DFT results

Formula  Symmetry  System  Theory  Electronic DOS in a window of about ±0.4 eV centered on the Fermi energy [states/eV per atom]
ordered In<sub>0.5</sub>Ga<sub>0.5</sub>Te  R-3m  Pb-for-In substitution (Pb<sub>In</sub>), 1/7 substitution  GGA-PBE  0.387